Simulation summary

Crystal	Space group	Method	Atomic volume [Å^3/atom]
HfCuGa	P63mc, No. 186	MS2	15.8